{"formula": "Cu6PbWSe8", "sg": "F-43m", "xc": "PET-OMAD-S (machine-learned potential)", "lowest optical phonon at the zone centre (negative if imaginary) [cm⁻¹]": 42.17}
{"formula": "rhombohedral As1 Cs1 Na2", "sg": "R3m", "xc": "AM05", "lowest optical phonon at the zone centre (negative if imaginary) [cm⁻¹]": 46.07}
{"formula": "monoclinic Cs1 I1 O2", "sg": "C2/c", "xc": "r²SCAN", "lowest optical phonon at the zone centre (negative if imaginary) [cm⁻¹]": 43.37, "onset of strong absorption (10 per μm) [eV]": 4.322, "reflectance at 589 nm [%]": 11.70, "refractive index at 589 nm": 2.040, "extinction coefficient at 589 nm": 0.000, "refractive index at 193 nm": 1.512}
{"formula": "trigonal Cl6 Co1 Cs1 Mn1", "sg": "P312", "xc": "MACE-MPA-0 (machine-learned potential)", "lowest optical phonon at the zone centre (negative if imaginary) [cm⁻¹]": 41.65}
{"formula": "orthorhombic Fe1 Ni1 Rh4 Zr2", "sg": "Cmmm", "xc": "MACE-MPA-0 (machine-learned potential)", "lowest optical phonon at the zone centre (negative if imaginary) [cm⁻¹]": 93.75}
{"formula": "tetragonal Co4 Cu2 Ni1 Rh1", "sg": "P4/mmm", "xc": "rVV10", "lowest optical phonon at the zone centre (negative if imaginary) [cm⁻¹]": 115.7}
{"formula": "tetragonal Fe3 Mn2 Ni3 Pd2", "sg": "P4/mmm", "xc": "PBEsol", "lowest optical phonon at the zone centre (negative if imaginary) [cm⁻¹]": 63.83}
{"formula": "CoPt7", "sg": "Fm-3m", "xc": "PBEsol", "lowest optical phonon at the zone centre (negative if imaginary) [cm⁻¹]": 76.85}
{"formula": "monoclinic Co4 Fe1 Ni2 Pd1", "sg": "Pm", "xc": "EAM (force field)", "lowest optical phonon at the zone centre (negative if imaginary) [cm⁻¹]": 72.08}
{"formula": "cubic LaTiO3", "xc": "r²SCAN", "lowest optical phonon at the zone centre (negative if imaginary) [cm⁻¹]": 73.87}
{"formula": "Ti2Nb2RuAl7", "sg": "Imm2", "xc": "PET-OMat-S (machine-learned potential)", "lowest optical phonon at the zone centre (negative if imaginary) [cm⁻¹]": 90.10}
{"formula": "monoclinic O1 Si2 Ti3", "sg": "C2/m", "xc": "HSE06", "lowest optical phonon at the zone centre (negative if imaginary) [cm⁻¹]": -127.2}